First-principles data

Q: What does r²SCAN+rVV10 give for Mn2STe (space group Pm, #6)?
A: The magnetic moment is 0.00 μB/atom.

Task: estimate the DFT (PBE) result for Sc5Ni4Ge2Si4 (space group Immm).
Answer: magnetic moment 0.00 μB/atom

Q: What does DFT (PBE) give for MoFe (space group Cmme) (+2% uniaxial strain along [100], other dimensions held)?
A: The magnetic moment is 1.06 μB/atom.

Q: What does DFT-LDA give for CoMgGeO4 (space group Imma, #74)?
A: The magnetic moment is 0.00 μB/atom.